ωB97X-D3(BJ) run on gas-phase reaction C6H5NH2 + Si(OCH3)(OSiH3)3 → CH3OH + Si(OSiH3)3(NHC6H5), second reactant: a molecular model of a methoxy group; surface modeled: silica finished: newly formed H–O bond distance in product 1 = 0.96 Å, Mayer bond index for the H-O bond formed in the first product = 0.98, distance between the newly bonded Si and N atoms in the second product = 1.71 Å, Mayer's bond order for the new silicon-nitrogen bond in the second-listed product = 1.18, Hirshfeld charge q(Si) at the reaction site of product 2 = 0.59 e
r²SCAN run on Ga dangling bond with two As and one O back-bond near the Al₂O₃/Ga-terminated GaAs(001) interface, 0.5 Å into the GaAs from interface 2, the lower cation-terminated (001) face of GaAs against Al2O3, total charge +1, reaction: Ga-H → bare Ga + H in a nearby bond (remark: one path at one site in one model; only H's modes are counted; not checked against measurements) finished: zero-point energy contribution to the forward reaction barrier for hydrogen (¹H) = -0.068 eV, zero-point correction to the forward migration or reaction barrier for ²H = -0.048 eV, zero-point correction to the reverse barrier with hydrogen = -0.054 eV, zero-point vibrational energy correction to the reverse activation barrier, deuterium isotope = -0.038 eV, ΔZPE of reaction for H = -0.014 eV, reaction ZPE change, products minus reactants, with D = -0.010 eV
HSE06-D3(BJ)//r2SCAN+rVV10 run on amorphous Si₂N₂O surface model with NH₂, OH and NH groups at respective areal densities of 1.7, 3.4 and 3.4 nm⁻², reaction N-H* + MoF6 → N-MoF5* + HF, 1.18 nm² cell (remark: r2SCAN+rVV10 missed its lab check on barriers; its edge-sharing tetrahedra may be unusually reactive; one patch of a glass that a learned potential made; the slab has a lower form) finished: transition-state energy relative to the separated reactants = -0.08 eV
PBE0-D3(BJ) run on gaseous Te(NHMe)2 finished: Te-N bond distance, center to ligand = 2.001 Å, IAO atomic charge at the Te center = 0.61 e, Bader partial charge on the Te centre = 0.92 e
ωB97M-V//ωB97X-D3(BJ) run on gaseous LaCl2(NMe2), name: dichloro(dimethylamido)lanthanum finished: cation relaxation energy (E_relaxed − E_neutral geometry) = -0.75 eV, energy change of the anion on relaxation from the neutral geometry = -0.08 eV
PBEsol at r2SCAN's lattice run on HfSiO₄ in I4₁/amd, fluorine-vacancy pair (F_O–V_O), charge +1, C1 symmetry, atom: the defect's F, with 1 Si and 2 Hf as neighbours finished: Einstein wavenumber ν̃_E in the stiffest direction with the remaining atoms held fixed = 446 cm-1
PBEsol on rescaled r2SCAN geometries run on Os in P6₃/mmc, suspended (0001)-oriented film, 4.97 nm in thickness,, 23 atomic layers (remark: this method missed its lab check on elements' work functions) finished: WF = 5.45 eV
PBEsol run on Cu in Fm3̄m, Os_Cu at the 1/2⟨110⟩ edge dislocation, Burgers vector 1/2⟨110⟩, line along ⟨112⟩, glide plane (111), one defect per 8.7 Å of line finished: shortest interatomic distance to Os in the bulk crystal = 2.55 Å, Lowdin charge of Os, bulk = -0.56 e